Calculated properties

DFT (r2SCAN) gives Sn_{V} in TaVO5 in #62 (1-in-4 replacement) (remark: doubtful: the moment doesn't fit the electron count, so bands are partly filled on this k-mesh) a net spin moment of the cell of 0.500 μB and a largest spin moment on one atom of 0.177 μB.